{"formula": "gas-phase reaction YCp2F → YCp2 + F", "xc": "a collision-limit estimate on ωB97M-V//PBE0-D3(BJ)", "remark": "not checked against measurements", "log10 of an upper bound on the high-pressure rate constant in s⁻¹ (200 °C)": -57.1, "log10 of an upper bound on the high-pressure rate constant in s⁻¹ (300 °C)": -44.3, "log10 of an upper bound on the high-pressure rate constant in s⁻¹ (400 °C)": -35.2}
{"formula": "amorphous HfO2 surface with an OH density of 6.7 nm⁻²", "case": "reaction C2H5O* + H2 → EtOH + H* at a full inhibitor layer of ethanol (bound by EtOH + OH* → C2H5O* + H2O; 5.9 per nm²), 1.19 nm² slab cell, gas phase at 10 Pa", "xc": "transition-state theory on optB88-vdW//r2SCAN+rVV10", "remark": "r2SCAN+rVV10 missed its lab check on layers' densities and losses; one patch of a glass that a learned potential made; the reference surface relaxed to a lower form", "Arrhenius activation energy of the reaction from the adsorbed state (250 °C) [eV]": 1.22, "log10 of the rate constant of the reaction from the adsorbed state in s⁻¹ (250 °C)": -0.1, "log10 of the reverse rate constant in s⁻¹ (250 °C)": 12.4, "Arrhenius activation energy of desorption of the gaseous product (250 °C) [eV]": 0.63, "log10 of the rate constant of desorption of the gaseous product in s⁻¹ (250 °C)": 11.2, "log10 of the reaction probability per collision (250 °C)": -15.0}
{"formula": "decomposition of adsorbed Al(N(CH3)2)3F to adsorbed Al(N(CH3)2)3 and adsorbed F on γ-TiAl(110) with Al termination", "xc": "harmonic transition-state theory on r2SCAN+rVV10//rev-vdW-DF2", "remark": "the same calculation in rev-vdW-DF2 missed its lab check on barriers; the slab's lower magnetic state isn't used", "log10 of the forward rate constant in s⁻¹ (200 °C)": 6.9, "log10 of the forward rate constant in s⁻¹ (300 °C)": 8.1, "log10 of the forward rate constant in s⁻¹ (400 °C)": 9.0, "log10 of the backward rate constant in s⁻¹ (300 °C, per site at unit coverages)": 8.8}
{"formula": "amorphous indium gallium zinc oxide with an atomic ratio of In:Ga:Zn = 3:1:2", "case": "H atom (neighbours Ga at 1.55 Å (which has 3 O), In at 2.35 Å (5 O); nearest O at 2.57 and 2.70 Å) at an O vacancy holding one H (charge -1; as H on metal; the missing O was bonded to 2 In and 1 Ga; nearest metals Ga at 1.8 Å, In at 2.2 Å, In at 2.4 Å, Ga at 3.4 Å and Zn at 3.5 Å)", "xc": "HSE06 on r2SCAN geometries", "remark": "such values missed their lab check, which had only other elements; a learned potential made the glass; it may ionize in a larger cell; metals trap two of the electrons, and in HSE06 such forms are almost never as stable as charge +1", "quadrupole coupling C_Q of ²H [MHz]": 0.088, "field-gradient asymmetry η": 0.06}